r2SCAN on HSE06 geometries predicts that Ag$_{\mathrm{Si}}$ in 3C-SiC (3C polytype, charge 0, spin 3/2, about Td symmetry, nucleus: Ag with 4 C at 2.14 Å, part of the defect and with the most spin) (remark: transition-metal guests' couplings missed their lab check; the orbital term is left out, and may be large) has a ¹⁰⁷Ag dipolar hyperfine coupling T (A$_{∥}$ = a$_{iso}$ + 2T) of 0.00 MHz.
HSE06 predicts that H$_{\mathrm{i}}$-Ag$_{\mathrm{Si}}$ in Si (charge 0, spin 1, about C3v symmetry, nucleus: Ag with 1 H at 1.96 Å and 3 Si at 2.43 to 2.44 Å, part of the defect, 2.43 Å from the atom with the most spin) (remark: transition-metal guests' couplings missed their lab check; not fully relaxed; the orbital term is left out, and may be large) has a ¹⁰⁷Ag dipolar hyperfine coupling T (A$_{∥}$ = a$_{iso}$ + 2T) of 10.5 MHz.